Calculations on a surface Si atom (bonded to 2 Si and 4 Ti, and to Ga of the adsorbate; 0.1 Å below the adsorbate-free surface's top heavy atom) beside intact adsorbed GaMe3 on clean C54-TiSi<sub>2</sub>(001) slab (adsorbate coverage of 0.64 per nm²) with r2SCAN+rVV10 (remark: the thin slab distorts; the surface is metastable, as it has a lower form; at best metastable, as a reacted form is lower) yield a shortest bond length Si-Si of 2.44 Å, a longest bond length Si-Si of 2.53 Å, a shortest bond length Si-Ti of 2.61 Å, a longest bond length Si-Ti of 2.75 Å and a bond length Si-Ga (to the adsorbate) of 2.46 Å.

With r2SCAN + T-matrix and Boltzmann transport, we obtain for the point defect Mg<sub>Ge</sub> in Ge-I (charge -2, defect conc. 1E20 cm-3, w/o free-carrier scattering) (remark: this method missed its lab check on dopants that give free carriers) a lattice thermal conductivity at 300 K (with only the defect's mass change) of 54.0 W/(m K) and a lattice thermal conductivity at 300 K (with only the defect's force-constant change) of 35.5 W/(m K).

Calculations on the gas-phase dissociation Li(OAc)⁺ → Li⁺ + OAc with ωB97M-V//ωB97X-D3(BJ) (remark: not checked against measurements) yield a dissociation energy at 0 K of 1.51 eV.

Calculations on an O atom (bonded to 1 In and 3 Zn; 3.25 Å from the defect) at an O vacancy holding two H (charge 0; as two H on metals; the missing O was bonded to 2 In and 1 Ga; nearest metals Ga at 1.8 Å, In at 2.1 Å, Zn at 3.0 Å, In at 3.2 Å and Zn at 3.4 Å) in amorphous In-Ga-Zn-O (In:Ga:Zn = 5:1:6) with HSE06 on r2SCAN geometries (remark: such values missed their lab check; a learned potential made the glass; includes a lasting rearrangement of the glass) yield a quadrupole coupling C_Q of ¹⁷O of 3.76 MHz.

With DFT-r2SCAN, we obtain for an O atom (bonded to 3 In; 2.68 Å from the defect) at an O vacancy (charge +2; the missing O was bonded to 3 In; nearest metals In at 2.2 Å, In at 2.3 Å, In at 2.3 Å, In at 3.6 Å and In at 3.6 Å) in a-InGaO (In:Ga = 3:1) (remark: not checked against measurements; a learned potential made the glass; without the cell's charged background, about 0.2 eV higher per unit of positive charge; with the core hole its sign may differ) an initial-state O 1s binding-energy shift (relative to its element's mean in the defect-free film) of 0.43 eV and an initial-state O 1s binding-energy shift (relative to the same atom without the defect) of 0.60 eV.

Calculations on the reaction N-H* + MoCl5 → N-MoCl4* + HCl at a full inhibitor layer of CF3COOH (bound by CF3COOH + NH2* → C2O2F3* + NH3; 3.4 per nm²) on amorphous Si<sub>3</sub>N<sub>4</sub>, surface groups: 4.3 NH<sub>2</sub>/nm² + 4.3 NH/nm² (cell footprint 1.16 nm², gas pressure set to 10 Pa) with transition-state theory on optB88-vdW//r2SCAN+rVV10 (remark: not checked against measurements; its edge-sharing tetrahedra may be unusually reactive; one patch of a glass that a learned potential made; the slab has a lower form; with estimated vibrations) yield a log10 of the net rate per site in s⁻¹, ignoring competing reactions (250 °C) of -15.2, a log10 of the net rate per site in s⁻¹, ignoring competing reactions (400 °C) of -12.2 and a log10 of the net rate per site in s⁻¹, ignoring competing reactions (550 °C) of -10.4.

With DFT-r2SCAN, we obtain for regular O site near the interface between amorphous InGaZnO<sub>4</sub> and amorphous SiO<sub>2</sub> on top of it, model 2 (4.4 Å into the amorphous InGaZnO4 from interface 2, total charge +1, reaction: O-H → H on another O, sought towards the channel's middle) (remark: one path at one site in one model; not checked against measurements) a forward barrier of 0.93 eV.

Calculations on the gas-phase reaction RhCp(chd) + H2 → RhH(chd) + CpH (chd: 1,3-cyclohexadiene) with r2SCAN-D4//PBE0-D3(BJ) (remark: not checked against measurements) yield a reaction enthalpy at 298 K of 239.4 kJ/mol.

With PBEsol + spin-orbit coupling + Landauer transport, we obtain for the asymmetric 27.8° grain boundary (2 -8 7)/(-10 4 1) (Σ13) in bcc W (remark: the same calculation in r2SCAN missed its lab check) a specific resistance of 1.63 fΩ m², a mean electron reflection probability (incident from the (2 -8 7) grain) of 54.9 %, a mean electron reflection probability (incident from the (-10 4 1) grain) of 56.8 % and a Landauer conductance per area of 0.3436 ×10¹⁵ S/m².

Calculations on gaseous Hf(SH)4 (name: tetrakis(sulfanyl)hafnium) with ωB97M-V//ωB97X-D3(BJ) yield a Hf 5d share of the extra electron's orbital in the relaxed anion of 74 %, a H 1s share of the extra electron's orbital in the relaxed anion of 12 %, a share of the extra electron's orbital in the relaxed anion that lies outside the free atoms' occupied shells of 11 % and a root-mean-square radius of the extra electron's orbital in the relaxed anion of 1.8 Å.

With r2SCAN with HSE06 band edges, we obtain for the point defect Si<sub>Nb</sub> in B-Nb<sub>2</sub>O<sub>5</sub> (space group No. 15) (remark: this method missed its lab check) a highest stable charge of 3 e and a lowest stable charge of -1 e.

Calculations on the reaction O-H* + Hf(MeCp)2Me2 → O-Hf(MeCp)Me2* + MeCpH (Hf(MeCp)2Me2 = dimethylbis(methylcyclopentadienyl)hafnium) on amorphous Al<sub>2</sub>O<sub>3</sub> with 7.2 OH per 100 Å² of surface (2.22 nm² supercell) with r2SCAN+rVV10 (remark: one patch of a glass that a learned potential made; the slab has a lower form) yield a length of the new Hf-O bond in the product of 1.88 Å.

Calculations on CH<sub>3</sub> adsorbed on the MeCp-precovered Ir(111) surface (1.9 MeCp/nm²) (surface cell area 1.61 nm²) with optB88-vdW//rev-vdW-DF2 (remark: the same calculation in rev-vdW-DF2 missed its lab check on clean surfaces; the clean surface's cell may differ in width) yield a change in adsorption energy from the clean surface (positive if weaker) of -0.05 eV.

With DFT-r2SCAN, we obtain for ZrO<sub>2</sub> in the polar orthorhombic Pca2_1 phase ((111) orientation, +3% biaxial strain, uniform P reversal, +P → tetragonal → -P) (remark: the same calculation in r2SCAN+rVV10 missed its lab check; the tetragonal structure is no minimum here, so the path may pass by others; real films switch at far lower fields) an intrinsic coercive field from the path's steepest slope (forward) of 3.7 MV/cm and an intrinsic coercive field from the path's steepest slope (backward) of 3.2 MV/cm.

With PBE0-D3(BJ)//ωB97X-D3(BJ), we obtain for the gas-phase dissociative ionization e⁻ + SiH3(hmds) → SiH3 + hmds⁺ (rearranged) + 2 e⁻ (hmds: bis(trimethylsilyl)amido) (remark: not checked against measurements) a thermochemical threshold energy at 0 K of 10.01 eV.

With DFT-r2SCAN, we obtain for interstitial F in amorphous In-Ga oxide (In:Ga = 1:5) (charge -1, as a fluoride ion, with F bonded to Ga at 1.98 Å, In at 2.23 Å) (remark: a learned potential made the glass) a highest harmonic wavenumber of the defect's atoms, with the host held of 369 cm-1 and a Bader charge of that F of -0.79 e.

With r2SCAN+rVV10, we obtain for P42/nmc Sr:HfO<sub>2</sub> (6.25% Sr on the cation sublattice, 3.12% compensating V_O on the O sublattice, dopants filling adjacent (010) cation planes in sequence, indexed in the polar-phase cell) (fully relaxed Hf<sub>30</sub>Sr<sub>2</sub>O<sub>62</sub> supercell) (remark: this method missed its lab check; the tetragonal cell is distorted, and is tetragonal only on average) an energy relative to the polar Pca21 phase of -13.1 meV per formula unit.

With DFT-PBEsol, we obtain for the point defect Au<sub>Si</sub> in 4H-SiC (polytype 4H, Si h-site, defect charge -1, spin 2S = 2) (remark: its small supercell probably lowers the symmetry; from a small supercell, whose images affect the defect strongly; rough, as its distortion may be an artifact of one k-point) a distance from Au to C (the nearest C) of 2.09 Å, a distance from Au to C (the 2nd nearest C) of 2.11 Å, a distance from Au to C (the 3rd nearest C) of 2.13 Å and a distance from Au to C (the 4th nearest C) of 2.13 Å.

Calculations on the gas-phase reaction InMe3(OH2) → InMe3 + H2O with a collision-limit estimate on ωB97M(2)//PBE0-D3(BJ) (remark: not checked against measurements; at the collision or kT/h limit) yield a log10 of an upper bound on the high-pressure rate constant in s⁻¹ (400 °C) of 13.1.

Calculations on free-standing 2H-WTe<sub>2</sub> monolayer with P at the Te site with dielectric-dependent range-separated hybrid r2SCAN yield a most stable charge with Fermi level in mid gap of -1 e, a highest stable charge of 1 e and a lowest stable charge of -1 e.

With DFT (LDA), we obtain for wurtzite Al<sub>0.75</sub>Sc<sub>0.25</sub>N with Si on 2.08% of the cation sites and C on 2.08% of the anion sites (unstressed, disorder represented by a single Al<sub>35</sub>Sc<sub>12</sub>SiCN<sub>47</sub> quasirandom cell) a longitudinal sound speed along c at open circuit of 9.09 km/s.

With HSE06 (partly with r2SCAN force constants) + T-matrix and Boltzmann transport, we obtain for As on N's site in BN (space group F-43m) (charge +2, no free-carrier scattering, 1e20 defects/cm³) (remark: the same calculation in r2SCAN missed its lab check on dopants that give free carriers; the defect's scattering is probably a little low; rough, as its electronic state depends on the k-points; the force constants are rough) a mean phonon-defect scattering rate (3 THz) of 1.3 ns⁻¹, a mean phonon-defect scattering rate (4 THz) of 5.6 ns⁻¹, a mean phonon-defect scattering rate (6 THz) of 210 ns⁻¹, a mean phonon-defect scattering rate (8 THz) of 450 ns⁻¹, a mean phonon-defect scattering rate (12 THz) of 180 ns⁻¹ and a mean phonon-defect scattering rate (16 THz) of 190 ns⁻¹.

Calculations on gaseous PdCp⁻ (singlet, rearranged, anion of: (cyclopentadienyl)palladium) with ωB97X-D3(BJ) yield a zero-point energy of 2.189 eV.

With r2SCAN + a Boltzmann size-effect model, we obtain for D022 VNi3 (space group I4/mmm) (averaged over orientations, single crystal with fully diffuse surfaces) (remark: not checked against measurements; its bulk resistivity comes from a calculation that missed its lab check) a thin-film resistivity at 295 K (5 nm thick) of 25.3 μΩ cm, a thin-film resistivity at 295 K (10 nm thick) of 19.4 μΩ cm, a thin-film resistivity at 295 K (20 nm thick) of 16.3 μΩ cm and a thin-film resistivity at 295 K (50 nm thick) of 14.5 μΩ cm.

Calculations on AlH<sub>2</sub>I(a) → AlH<sub>2</sub>(a) + I(a) on the Mo(110) facet with rev-vdW-DF2 yield a Al-I distance in the transition state (breaking bond) of 3.55 Å, a magnitude of the transition state's imaginary frequency (rigid slab) of 36 cm-1, a net Bader charge on the adsorbate in the transition state of -0.37 e and a zero-point correction to the forward barrier of -0.01 eV.

With RPBE//rev-vdW-DF2, we obtain for the reaction Ru(chd)(CO)3* → Ru(chd)(CO)2* + CO* on Ru/Si-terminated CsCl-type RuSi(110) precovered with 12.9 Si per nm² (1.7 nm² cell, chd: 1,3-cyclohexadiene) (remark: the reactant is unbound in this method, so this means little) an activation barrier from the adsorbed reactant of 1.55 eV.

With r2SCAN+rVV10, we obtain for Ruddlesden-Popper Sr2TiO4 with 4 Pb for Sr in 4 formula units (lowest arrangement found, stress-free, space group P21/m) (remark: not checked against measurements) an effective coordination number of Sr of 8.3, a largest displacement of Sr from its ideal site of 0.08 Å, a mean bond length of Ti of 1.940 Å, a shortest bond of Ti of 1.815 Å, an effective coordination number of Ti of 5.4 and a largest displacement of Ti from its ideal site of 0.18 Å.

With B2GP-PLYP-D3(BJ)//ωB97X-D3(BJ), we obtain for the gas-phase dissociative ionization e⁻ + CF2=CH → CF2 + CH⁺ + 2 e⁻ (parent molecule: 2,2-difluorovinyl radical) (remark: not checked against measurements) a thermochemical threshold energy at 0 K of 15.72 eV.

With ωB97M(2)//PBE0-D3(BJ), we obtain for the gas-phase reaction Al(dmap)I2 → Al(CH3N(CH2)CH3)I2 + CH3CHO (dmap: 1-dimethylamino-2-propoxide) (remark: the same calculation in ωB97M-V missed its lab check on main-group barriers; the saddle lies below the separated products) an activation enthalpy at 298 K (one step) of 266.6 kJ/mol.

Calculations on the decomposition step of surface-bound cyclic C(CHCH)CHCHCHCH to cyclic C(CHC)CHCHCHCH plus adsorbed H on Co(0001) with harmonic transition-state theory on r2SCAN+rVV10//rev-vdW-DF2 (remark: the same calculation in rev-vdW-DF2 missed its lab check on barriers; its magnetic state may differ from rev-vdW-DF2's) yield a log10 of the forward rate constant in s⁻¹ (200 °C) of 7.5, a log10 of the forward rate constant in s⁻¹ (300 °C) of 8.6, a log10 of the forward rate constant in s⁻¹ (400 °C) of 9.3 and a log10 of the backward rate constant in s⁻¹ (300 °C, per site at unit coverages) of 8.5.

Calculations on the reaction In* + 3 F* + 3 CH3OH(g) → In vacancy + In(OCH3)3(g) + 3 HF(g) at a top In atom (originally bonded to 3 O and 3 F) on fluorine-terminated bixbyite-type In<sub>2</sub>O<sub>3</sub>(111) with a F surface density of 3.4 nm⁻² (1.78 nm² surface cell) with HSE06-D3(BJ)//r2SCAN+rVV10 (remark: r2SCAN+rVV10 missed its lab check on which materials etch) yield an overall reaction energy per atom removed of 7.17 eV.

With r2SCAN with HSE06 band edges, we obtain for the point defect Bi<sub>Ga</sub> in CuAu-ordered Ga<sub>0.5</sub>Al<sub>0.5</sub>As (alloy with ordered site occupancies, growth conditions best suited to forming the defect, μ_Bi − μ_Bi(elemental) = 0 eV, μ_Ga − μ_Ga(elemental) = -0.85 eV) (remark: not checked against measurements) a formation energy with Fermi level at valence band top (charge +2) of 0.42 eV, a formation energy with Fermi level at valence band top (charge +1) of 0.72 eV, a formation energy with Fermi level at valence band top (charge 0) of 1.54 eV, a formation energy with Fermi level at valence band top (charge -1) of 3.69 eV, a formation energy with Fermi level at valence band top (charge -2) of 5.88 eV and a formation energy with Fermi level in mid gap of 1.54 eV.